Crystal	Symmetry	Theory	4d-projected local density of states at the Fermi level per eV per strontium atom	4d-projected local density of states at the Fermi level per eV per rhodium atom	4s-projected local density of states at the Fermi level per eV per germanium atom	4p-projected local density of states at the Fermi level per eV per germanium atom
SrRh3Ge2	P6/mmm	r²SCAN	0.12	0.37	0.026	0.24